Simulation summary

## Zr3GeO8(001) [I-42m]/BeSe(110) [F-43m] junction, lattice match 2
r²SCAN+rVV10 results
separation work: 1.42 J/m^2
d_min (film–substrate): 1.56 angstrom

## AlN/GaN on Al0.35Ga0.65N(0001)
HSE06 + SOC results
remark: this method failed a lab check: barrier for holes
ΔEv (first layer relative to the second layer): -0.626 eV
experiment: the interface of AlN with GaN (wurtzite): valence band offset 0.6 eV (GaN's edge is the higher, nanostructure, nonpolar, nanorod heterostructure, photoelectron spectroscopy)

## SrTl(110) [Pm-3m]/Al2TiO5(010) [Cmcm] junction
r²SCAN+rVV10 results
remark: this method failed a lab check: work of separation
separation work: 1.03 J/m^2

## R-3 ZnTiO3(0001) on F-43m BeS(110)
r²SCAN+rVV10 results
separation work: 0.429 J/m^2
d_min (film–substrate): 2.45 angstrom
interface dipole Δ: 0.401 eV

## 2D heterostructure PtSe2/WS2
r²SCAN+rVV10 with HSE06 band edges results
ΔEc (top layer relative to the bottom layer): -0.310 eV

## LaMg(100) [Pm-3m]/ZnIn2Te4(100) [I-4] junction
r²SCAN+rVV10 results
d_min (film–substrate): 2.88 angstrom
interface dipole Δ: -2.55 eV

## SnS(100) [Pnma]/PbTiO3(210) [P4mm] junction
r²SCAN+rVV10 results
separation work: 0.641 J/m^2
d_min (film–substrate): 2.65 angstrom
interface dipole Δ: -0.345 eV

## MgSe(100) [Fm-3m]/InGaP2(100) [P-4m2] [zincblende (110)] junction
r²SCAN+rVV10 results
separation work: 0.736 J/m^2
d_min (film–substrate): 2.63 angstrom
interface dipole Δ: -0.827 eV

## SrS(100) [Fm-3m]/PtGeSe(010) [Pca2_1] junction
r²SCAN+rVV10 results
separation work: 0.584 J/m^2
d_min (film–substrate): 3.10 angstrom
interface dipole Δ: -0.971 eV

## ZrOS(110) [P2_13]/BaTiO3(110) [P4mm] junction
r²SCAN+rVV10 with HSE06 band edges results
ΔEv (film relative to the substrate): 1.86 eV
ΔEc (film relative to the substrate): 2.06 eV

## In0.1875Al0.8125P–AlP heterointerface, strained to AlP (001)
HSE06 + SOC results
ΔEc (second layer relative to the first layer): -0.0695 eV
ΔEv (first layer relative to the second layer): 0.199 eV
theoretical band gap of the first layer: 2.12 eV
theoretical band gap of the second layer: 2.25 eV

## Ho2O3(110) [Ia-3]/GaP(110) [F-43m] junction
r²SCAN+rVV10 results
separation work: 1.62 J/m^2
d_min (film–substrate): 1.90 angstrom
interface dipole Δ: -2.62 eV